DFT results

Sc8Cu16Y7BTe32 [Cm, No. 8] was studied in HSEsol, where its E_f equals -0.94 eV/atom.
Aurivillius-phase lead bismuth niobate [Cmc21, No. 36] was studied in r2SCAN meta-GGA, where its calculated density equals 8.04 g/cc, its decomposition energy (negative if stable) equals 0 meV per atom and its cohesion energy equals 5.43 eV/atom.
Within r2SCAN meta-GGA, the (121) surface plane of ZnCuMg [Imma, No. 74] is found to have a surface energy of 1.35 J/m^2.
Within r2SCAN+rVV10, VTeO4F [P21, No. 4] is found to have a shear modulus of elasticity of 24 GPa and a modulus of elasticity of 57 GPa.
Within r2SCAN meta-GGA, the (310) surface plane of Os5Ti4Ge [C2/m, No. 12] is found to have a surface energy of 3.03 J/m^2.
Within r2SCAN meta-GGA, Ni3Mo3C [Fd-3m, No. 227] (remark: the magnetic order is undecided) is found to have a total magnetic moment per atom of 0.10 μ_B/atom.
Rb2CuVTe2Se2 [Fdd2] was studied in HSE06 hybrid DFT, where its theoretical electronic band gap equals 1.35 eV.
Pb2PtPd4Hf [I4/mmm, No. 139] was studied in r2SCAN meta-GGA, where its incompressibility equals 63 GPa.
CoGeSb [P21/c, No. 14] was studied in r2SCAN meta-GGA (remark: the magnetic order is undecided), where its total magnetic moment per atom equals 0.00 μ_B/atom.
Within HSE06 with spin-orbit coupling where it matters, averaged at 300 K, over all directions, Al3AsS3 [P3m1, No. 156] is found to have an average hole effective mass (HSE06) of 0.48 m₀.
stillwellite-type barium borophosphate was studied in r2SCAN meta-GGA, where its incompressibility equals 89 GPa.
ThTl2Te3 [C2/m, No. 12] was studied in r2SCAN+rVV10, where its total magnetic moment per atom equals 0.00 μ_B/atom.
Within r2SCAN+rVV10, the (001) surface plane of Cs2Ge2SiO7 [C2, No. 5] (another cut of the same face) (remark: may be polar) is found to have a surface energy of 1.69 J/m^2.
Within HSE06 hybrid DFT, Nb3FrO6 [R-3, No. 148] is found to have a theoretical electronic band gap of 0.84 eV.
pyrochlore calcium pyroantimonate was studied in HSE06 hybrid DFT, where its theoretical electronic band gap equals 1.53 eV. As measured, Ca2Sb2O7 (Imma) has a band gap of 3.6 eV (powder).
Ta2SiTe2Se2 [P21/c] was studied in r2SCAN+rVV10, where its theoretical electronic band gap equals 0.09 eV.